A full inhibitor layer of acetylacetone (enol) (bound by Hacac → C5H7O2* + ½ H2) on bare Mo(110) (1.54 nm² cell, 3.3 molecules per nm²) was studied in r2SCAN+rVV10 (remark: this form may be reached only by further steps), where its largest pinhole diameter after desorption of the least strongly bound molecule equals 2.8 angstrom, its surface coverage θ from the molecules' van der Waals radii equals 0.97, its diameter of the largest pinhole in the layer equals 0.9 angstrom and its mean molecular height above the surface, measured to the topmost atom equals 4.3 angstrom.
Within r2SCAN+rVV10, a full inhibitor layer of dichlorodimethylsilane (bound by SiMe2Cl2 + H* → SiC2H6Cl* + HCl) on amorphous Al2O3 with 7.2 OH per nm² (1.11 nm² cell, 3.6 molecules per nm²) (remark: one patch of a glass that a learned potential made; the slab has a lower form) is found to have a largest pinhole diameter after desorption of the least strongly bound molecule of 3.9 angstrom, a surface coverage θ from the molecules' van der Waals radii of 0.96, a diameter of the largest pinhole in the layer of 0.9 angstrom and a mean molecular height above the surface, measured to the topmost atom of 3.6 angstrom.
A full inhibitor layer of 1,2,4-triazole (bound by triazole + OH* → C2H2N3* + H2O) on amorphous HfO2 with 6.7 OH per nm² (1.19 nm² cell, 4.2 molecules per nm²) was studied in r2SCAN+rVV10 (remark: one patch of a glass that a learned potential made), where its largest pinhole diameter after desorption of the least strongly bound molecule equals 2.9 angstrom, its surface coverage θ from the molecules' van der Waals radii equals 0.83, its diameter of the largest pinhole in the layer equals 1.8 angstrom and its mean molecular height above the surface, measured to the topmost atom equals 1.7 angstrom.
A full inhibitor layer of FC6H4NH2 (bound by FC6H4NH2 + OH* → C6H5NF* + H2O) on a-SiO₂ (4.1 OH/nm²) (grafting density 3.4 molecules/nm², 1.45 nm² simulation cell) was studied in r2SCAN+rVV10 (remark: one patch of a glass that a learned potential made; the full layer is unfavourable at 200 °C and 100 Pa; the slab has a lower form; this layer may not form), where its largest pinhole diameter after desorption of the least strongly bound molecule equals 3.4 angstrom, its surface coverage θ from the molecules' van der Waals radii equals 0.82, its diameter of the largest pinhole in the layer equals 3.5 angstrom and its mean molecular height above the surface, measured to the topmost atom equals 4.1 angstrom.